DFT results

r2SCAN+U gives cesium hexafluoronickelate(IV) (Cs2NiF6) in Fm-3m, No. 225 a minimum nickel–fluorine bond distance d_min of 1.78 Å and a minimum cesium–fluorine bond distance d_min of 3.18 Å.
r2SCAN predicts that B2Ru5SbZr2 in P4/mbm, No. 127 has a minimum ruthenium–boron bond distance d_min of 2.21 Å, a minimum ruthenium–antimony bond distance d_min of 2.68 Å and a minimum zirconium–boron bond distance d_min of 2.73 Å.
r2SCAN gives CSc6Se3 in P2_1/c, No. 14 a minimum scandium–carbon bond distance d_min of 2.25 Å and a minimum scandium–selenium bond distance d_min of 2.64 Å.
r2SCAN+rVV10 predicts that Sr3SiO in Imma has a minimum strontium–oxygen bond distance d_min of 2.53 Å and a minimum strontium–silicon bond distance d_min of 3.17 Å.
r2SCAN+rVV10 gives Er2Na3SmTe6 in C2/m, No. 12 a minimum erbium–tellurium bond distance d_min of 3.06 Å, a minimum samarium–tellurium bond distance d_min of 3.12 Å and a minimum sodium–tellurium bond distance d_min of 3.17 Å.
r2SCAN+rVV10 gives C8H11N9O5 in P2_1/m, No. 11 a minimum hydrogen–oxygen bond distance d_min of 0.97 Å, a minimum hydrogen–nitrogen bond distance d_min of 1.04 Å, a minimum carbon–hydrogen bond distance d_min of 1.08 Å, a minimum oxygen–nitrogen bond distance d_min of 1.22 Å, a minimum carbon–oxygen bond distance d_min of 1.24 Å and a minimum carbon–nitrogen bond distance d_min of 1.32 Å.
r2SCAN predicts that CaN4Sr2W in Pmn2_1, No. 31 has a minimum tungsten–nitrogen bond distance d_min of 1.84 Å, a minimum calcium–nitrogen bond distance d_min of 2.25 Å and a minimum strontium–nitrogen bond distance d_min of 2.40 Å.
r2SCAN+rVV10 predicts that C3H6Cl4CuN2O in P21/c has a minimum hydrogen–chlorine bond distance d_min of 2.17 Å and a minimum copper–chlorine bond distance d_min of 2.26 Å.